Calculated properties

With r2SCAN+rVV10, we obtain for the band of the bend of SiH bonded to Ge and two Si (4 modes per cell) at the reacting site before the step H* + H* → H2(g) (at two bonded surface atoms (Si-H and Ge-H)) on Si(110) with a chemisorbed hydrogen overlayer (1.3 nm² cell) a harmonic wavenumber (intensity-weighted mean) of 629 cm-1 and a harmonic wavenumber with D in place of H of 474 cm-1.

Calculations on the isolated neutral Tc–I diatomic system (lowest electronic state found, head-on collision, by centre-of-mass energy) with scalar-relativistic MP2 (remark: not checked against measurements) yield a distance of closest approach (at 1 eV) of 1.982 Å, a distance of closest approach (at 3 eV) of 1.901 Å, a distance of closest approach (at 10 eV) of 1.736 Å, a distance of closest approach (at 30 eV) of 1.515 Å, a distance of closest approach (at 100 eV) of 1.236 Å and a distance of closest approach (at 300 eV) of 0.973 Å.

With r2SCAN on r2SCAN+rVV10 geometries, we obtain for a Mo atom (bonded to 2 O and 2 Cl, and to 2 O of the surface) of intact adsorbed MoO2Cl2 on hydroxylated monoclinic ZrO2(-111), with 4.5 bridging OH per nm² (coverage 0.75 per nm²) (remark: a bond of the surface opens) a Bader charge of Mo (ground state) of 2.62 e.

Calculations on ABC-type thermal ALD of Mo on Mo(110) (A = Mo(CH2CHCH2)4, B = O2, C = H2) (doses: 10 Pa for 2 s then 100 Pa for 10 s then 100 Pa for 10 s, with 5 s purges) with a mean-field microkinetic model on rev-vdW-DF2 (worse than guessing on published processes) (remark: this model missed its lab check; the precursor already loosens a ligand as it lands; the model has no sink for the precursor's carbon, so any that stays limits growth; no sign that the precursor is stable; saturation is unsure, as dense layers rebuild the surface; rests on which adsorbates are assumed to crowd each other; the precursor may go on decomposing, so the real window may end far lower; the film may be impure) yield a highest temperature of the ALD window (scanned from 50 to 400 °C) of 400 °C.

Calculations on the gas-phase dissociation AlH3(NHMe2) → AlH3 + HNMe2 with r2SCAN-D4//ωB97X-D3(BJ) (remark: not checked against measurements) yield a bond dissociation energy at 0 K of 1.40 eV.

Calculations on anatase TiO2 with 1 Mg for Ti and 2 interstitial H in 8 formula units (lowest arrangement found, stress-free, space group P1) with HSE06 on r2SCAN+rVV10 geometries (remark: not checked against measurements) yield a calculated band gap of 3.59 eV.

With r2SCAN+rVV10, we obtain for Cu(111)-supported Mn6 cluster (lowest form found, unreacted with the surface) (remark: this method missed its lab check) a binding energy per atom against isolated adatoms (positive if bound) of 0.25 eV, an energy to detach one atom as an isolated adatom of 0.45 eV, a binding energy per atom against free atoms (positive if bound) of 2.95 eV, an energy to split into adsorbed clusters of 4 and 2 atoms of 0.86 eV and an energy to split into adsorbed clusters of 3 and 3 atoms of 0.77 eV.

Calculations on interstitial O in 4H-SiC in P63mc (net spin 1 μB at charge -1 and 0 μB at charge -2, in a metastable form at charge -1) with r²SCAN (remark: one charge is never the lowest (negative U); the carrier changes its orbital on the way; from an extrapolated curve; such barriers missed their lab check, and real ones can be far lower) yield a Marcus capture barrier (electron capture at charge -1) of 0.91 eV and a Marcus capture barrier (hole capture at charge -2) of 0.00 eV.

With transition-state theory on rev-vdW-DF2//r2SCAN+rVV10, we obtain for the reaction [C11H19O2]* + Ru(EtCp)2 → EtCp* + [C11H19O2]Ru(EtCp)* (Ru(EtCp)2 = bis(ethylcyclopentadienyl)ruthenium) at a full inhibitor layer of 2,2,6,6-tetramethyl-3,5-heptanedione (enol) (bound by Hthd → C11H19O2* + ½ H2; 1.9 per nm²) on bare Ru(0001) (1.57 nm² cell, gas at 10 Pa) (remark: not checked against measurements; from a constrained structure, not a true saddle; with estimated vibrations) a log10 of the rate constant of the reaction from the adsorbed state in s⁻¹ (250 °C) of -48.4.

With rev-vdW-DF2, we obtain for SiCl3CH3 adsorbed on the Si-terminated CoSi2(111) surface (remark: this method missed its lab check on binding energies) a harmonic free energy of adsorption at 10 Pa (200 °C) of 0.80 eV, a harmonic free energy of adsorption at 10 Pa (300 °C) of 1.03 eV and a harmonic free energy of adsorption at 10 Pa (400 °C) of 1.27 eV.

Calculations on gaseous GaMe(AsH3) (name: (arsine)(methyl)gallium) with ωB97X-D3(BJ) yield a Ga-C distance of 2.056 Å, a Ga-As distance of 3.130 Å and a As-Ga-C angle of 77 degrees.

Calculations on Zr on Mo's site in free-standing monolayer 2H-MoSe2 with rev-vdW-DF2 (remark: not checked against measurements) yield a formation energy when neutral (from hcp Zr and bcc Mo) of -0.49 eV.

Calculations on an O atom (neighbours Zn at 1.92 Å (which has 4 O), Zn at 2.01 Å (3 O), In at 2.07 Å (5 O), In at 2.42 Å (5 O)) in InGaZnO4 (amorphous, low density, 5.24 g/cm³) (defect-free, quenched sample 1) with LAK ΔSCF on r2SCAN geometries (remark: not checked against measurements; a learned potential made the glass) yield a core-level O 1s binding-energy shift (relative to its element's mean in the defect-free film) of -0.43 eV.

Calculations on perovskite SrTiO3 with 1 Ba for Sr in 4 formula units ((110) film at 0% biaxial strain, space group Pm, pseudocubic axes a ≤ b) with GGA-PBEsol (remark: the same calculation in PBEsol on the r2SCAN+rVV10 structure missed its lab check; for one orientation of the dopants) yield an optical permittivity along a of 6.13, an optical permittivity along b of 6.13 and an optical permittivity along c of 6.18.

Calculations on wurtzite AlN with hafnium substituted on 6.25% of cation sites and a compensating cation-vacancy concentration of 2.08% of cation sites (stress-free, one quasi-random Al44Hf3N48 cell, single domain) with LDA (remark: the same calculation in r2SCAN+rVV10 missed its lab check) yield a piezoelectric constant d33 of 8.4 pm/V, a piezoelectric constant d31 of -3.2 pm/V, a piezoelectric constant d15 of -3.5 pm/V and a piezoelectric constant d33,f of a clamped film (along c) of 6.03 pm/V.

With HSE, we obtain for Ru_In in bixbyite In2O3 (charge +2, spin 3/2, on the In site with 6 O at a mean 2.18 Å, about S6 symmetry, nucleus: In with 6 O at 2.17 to 2.23 Å, 5.08 Å from the atom with the most spin, mean of 6 alike) (remark: the isotropic part lacks core polarization) an isotropic ¹¹⁵In hyperfine coupling a of -1.65 MHz and an axial ¹¹⁵In hyperfine coupling b (A∥ = a + 2b) of 0.10 MHz.

Calculations on the gas-phase ligand-exchange reaction SiF4 + Al(CH3)2Cl → SiClF3 + Al(CH3)2F with PBE0-D3(BJ)//ωB97X-D3(BJ) (remark: not checked against measurements) yield a transition-state enthalpy at 298 K (relative to the separated reactants, singlet path, step 2 of 2) of 13.1 kJ/mol.

Calculations on a C atom (in C5H7O2; bonded to 3 H and C; one of 2 alike) of reacted acetylacetone (enol) (split into C5H7O2 (on N and Si) and H (on N)) on bare (0001)-oriented β-Si3N4 surface (coverage 0.67 per nm²) with HSE06 ΔSCF on r2SCAN+rVV10 geometries (remark: not checked against measurements; the surface is metastable, as it has a lower form; other products may be lower) yield a core-level C 1s binding-energy shift (relative to C bonded to 3 H and C in gaseous Hacac, 1.49 Å from its heavy neighbour) of -1.16 eV.

Calculations on the ionizing collision of an electron with a free ZnH(OH) molecule producing Zn(OH) + H⁺ + 2e with PBE0-D3(BJ)//ωB97X-D3(BJ) (remark: not checked against measurements) yield a thermochemical threshold energy at 0 K of 16.96 eV.

Calculations on MoCl5 adsorbed on a full inhibitor layer of dichlorodimethylsilane (bound by SiMe2Cl2 → SiC2H6* + 2 Cl*; 2.0 per nm²) on bare tungsten(110) (1.48 nm² cell) with transition-state theory on optB88-vdW//r2SCAN+rVV10 (remark: not checked against measurements; the inhibitors move aside, over an unknown barrier; with estimated vibrations) yield a Arrhenius activation energy of molecular desorption (400 °C) of 2.27 eV, a log10 of the rate constant of molecular desorption in s⁻¹ (250 °C) of -3.2, a log10 of the rate constant of molecular desorption in s⁻¹ (400 °C) of 1.7 and a log10 of the rate constant of molecular desorption in s⁻¹ (550 °C) of 4.8.

Calculations on the reaction Al(CH3)3I* → Al(CH3)2I* + CH3* on Al-terminated Al3Ta(110) with optB88-vdW//rev-vdW-DF2 (remark: this method puts whole depositions too far uphill) yield a reaction energy (each species adsorbed separately) of -0.47 eV.

With one-shot HSE06 on r2SCAN+rVV10 orbitals and geometries, we obtain for a polar o-phase (Pca21) HfO2 (101) film with 8 layers of metal ions and vacuum on both sides (polar axis c, with 3 H2O taken up on each face and 1 × (H⁺ taken off on the positive face and H⁺ added on the negative face) per 36 Å² cell) (remark: this method missed its lab check; some molecules are loosely bound and turn easily; sensitive to the arrangement of H; the k-mesh can miss a band edge) an ionisation energy (from the bulk band edge, polarization's positive face) of 7.62 eV and an ionisation energy (from the bulk band edge, polarization's negative face) of 6.62 eV.

Calculations on VCl4 adsorbed on hydroxylated α-cristobalite SiO2(101) with 4.9 single Si–OH groups per nm² (coverage 0.61 per nm², intact) with r2SCAN+rVV10 yield a deformation energy of the surface of 0.17 eV, a deformation energy of the adsorbate of 0.46 eV, an interaction energy of the deformed adsorbate and surface of -1.28 eV, a nonlocal dispersion term of the adsorption energy of -0.29 eV, a zero-point energy change on adsorption of 0.02 eV and a highest harmonic wavenumber of the adsorbate of 474 cm-1.

With CCSD(T)//ωB97X-D3(BJ), we obtain for the gas-phase dissociative electron attachment e⁻ + BH(NHMe)2 → B(NHMe)2 + H⁻ (remark: not checked against measurements) a thermochemical threshold energy at 0 K of 3.87 eV.

With PBE0-D4//rev-vdW-DF2, we obtain for solid In(C10H18NO2)2Cl (C10H18NO2 has SMILES CCOCCCN=C(C)C=C(C)[O-]) (molecular crystal, space group P21/c, 4 formula units per primitive cell, hypothetical packing copied from the Ga analogue) (remark: the same calculation in rev-vdW-DF2 missed its lab check on differences between like compounds) a static sublimation energy (no vibrations) of 157.0 kJ/mol, a sublimation enthalpy at 298 K (estimated as the static energy minus 2RT) of 152.0 kJ/mol and a D4 dispersion part of the static sublimation energy of 175.4 kJ/mol.

With HSE, we obtain for N on O's site in amorphous In-Ga-Zn oxide (In:Ga:Zn = 5:1:6) (at an O site originally bonded to In at 1.99 Å, In at 2.19 Å, In at 2.20 Å, In at 2.24 Å) (remark: a learned potential made the glass; not checked against measurements, and a related check on crystals missed; a single hole may be bound too weakly; one site in one model) a transition level below conduction band (+1/0) of 0.55 eV, a transition level below conduction band (0/-1) of 1.43 eV, a transition level above valence band (+1/0) of 1.53 eV and a transition level above valence band (0/-1) of 0.65 eV.

Calculations on the reaction Ta-O + NH3 → Ta-NH2 + H-O of one molecule with one Ta-O bond in Ta2O5 with an amorphous structure (at one 2.02 Å bond picked as typical, with the attacked Ta bonded to 6 O, and the leaving O to 2 Ta at an angle of 167° to the bond) with r2SCAN+rVV10 (remark: this method missed its lab check on reaction energies; a learned potential made the glass; other bonds change too; the search is unsure in glasses with a metal; the attacked bond doesn't fully break) yield a free energy of reaction (each gas at 1 bar, 25 °C) of 1.32 eV, a free energy of reaction (each gas at 1 bar, 400 °C) of 1.97 eV and a free energy of reaction (each gas at 1 bar, 900 °C) of 2.78 eV.

With PBE0-D3(BJ)/SMD//B3LYP-D4 with no outer waters, we obtain for the aqueous conversion of [Cr(HO2)(OH)(H2O)4]⁺ (octahedral, quartet, ligand bound by 1 O, protonated at O) to [Cr(O2)(H2O)4]⁺ (octahedral, quartet, ligand bound by 2 O) (balanced by liquid water; ligand, in any protonation state: peroxide) (remark: not checked against measurements) a standard Gibbs energy change at 25 °C of 3.5 kJ/mol.

With r2SCAN+rVV10, we obtain for Al(111)-supported Ni6 cluster (lowest form found, unreacted with the surface) (remark: this method missed its lab check; a larger cell may hold a lower, longer shape; rests on an intact structure that is metastable against reacting with the surface) a binding energy per atom against isolated adatoms (positive if bound) of 0.53 eV, an energy to detach one atom as an isolated adatom of 0.60 eV, an energy per atom relative to the bulk metal of 0.46 eV, a binding energy per atom against free atoms (positive if bound) of 4.39 eV, an energy to split into adsorbed clusters of 4 and 2 atoms of 1.04 eV and an energy to split into adsorbed clusters of 3 and 3 atoms of 0.73 eV.

Calculations on Ag_4 cluster on the clean AlN(10-10) surface (lowest form found, unreacted with the surface) with GGA-PBEsol (remark: the same calculation in r2SCAN+rVV10 missed its lab check) yield a binding energy per atom against isolated adatoms (positive if bound) of 0.78 eV, an energy to detach one atom as an isolated adatom of 1.14 eV, an energy per atom relative to the bulk metal of 0.73 eV, a binding energy per atom against free atoms (positive if bound) of 2.36 eV and an energy to split into adsorbed clusters of 2 and 2 atoms of 0.37 eV.

With ωB97M-V/SMD//B3LYP-D4, we obtain for the aqueous cleavage of the Si-Si bond of Si(SiH3)(CH3)(OH)-SiH3 (a cluster model of silicon with carbon) by F⁻ (3 further explicit waters, etchant at 1 mol/L, associative path) (remark: this method missed its lab check) an electronic energy of the product complex relative to the separated reactants of -124.9 kJ/mol.

With r²SCAN, we obtain for Mg_Ga in β-Ga2O3 in C2/m, no. 12 (octahedral Ga site, charge -1) a distance from Mg to O (the nearest O) of 1.99 Å, a stretching force constant between Mg and O (the nearest O) of 4.9 eV/Å², a distance from Mg to O (the 2nd to 3rd nearest O) of 2.03 Å, a stretching force constant between Mg and O (the 2nd to 3rd nearest O) of 3.9 eV/Å², a distance from Mg to O (the 4th nearest O) of 2.08 Å and a stretching force constant between Mg and O (the 4th nearest O) of 2.5 eV/Å².